First-principles data

TlScSe₂ [P6₃/mmc] by r²SCAN+rVV10 -> net magnetic moment μ 0.0 μB/atom
Mg(N₃)₂ [Ama2] by r2SCAN meta-GGA -> net magnetic moment μ 0.0 μB/atom
BaPdSn₂Sb [I4mm] by r2SCAN meta-GGA -> net magnetic moment μ 0.0 μB/atom
V₄Si₂O₁₁ [P1] by PBE+U (remark: the magnetic order is undecided) -> net magnetic moment μ 0.0 μB/atom